Computed values

Formula; System; Theory; Remark; Transition barrier between opposite polarization states [meV per 4-atom cell]
ML GeS (structure type: SnS); at +2% strain along the armchair axis with the other axis held, uniform polarization reversal at fixed lattice; r2SCAN+rVV10; not checked against measurements; 669.78